First-principles data

Crystal	System	Method	Remark	Result
a-InGaZnO₄ obtained at a quenching rate of 270 K ps⁻¹	O atom (of a hydroxyl; neighbours Zn at 2.00 Å (which has 5 O), Ga at 2.05 Å (6 O), In at 2.25 Å (6 O); H at 0.975 Å; 0.97 Å from the defect) at interstitial H (charge -1; as a hydroxyl; nearest metals Zn at 2.5 Å, Ga at 2.8 Å, In at 2.9 Å, Zn at 3.0 Å and Ga at 3.1 Å)	HSE06 ΔSCF on r2SCAN geometries	a learned potential made the glass; metals trap two of the electrons, and in HSE06 such forms are almost never as stable as charge +1; includes a lasting rearrangement of the glass; without the cell's charged background, about 0.2 eV higher per unit of positive charge	core-electron binding energy shift ΔCEBE of O 1s from the O mean in the defect-free film 1.50 eV
clean Ru(0001) surface	O atom (in MoO2; bonded to Mo, and to Ru of the surface) of the adsorbed product of the step MoO2Cl* → MoO2* + Cl* (earlier: MoO2Cl2 dissociates at its bond to Cl), areal coverage of 0.99 per square nanometer	r2SCAN ΔSCF on r2SCAN+rVV10 geometries	not checked against measurements; the product may have lower forms	O 1s BE shift (after adding the work function of the surface without adsorbates, reference: O attached to Mo in MoO₂Cl₂ vapor) -3.93 eV; ΔBE_initial(O 1s) vs. O bonded to Mo in MoO₂Cl₂(g), with Φ of the adsorbate-free surface added -0.85 eV; O 1s BE shift due to final-state effects, referenced to O bound to Mo in MoO₂Cl₂ vapor (WF of the adsorbate-free surface added to the BE) -3.08 eV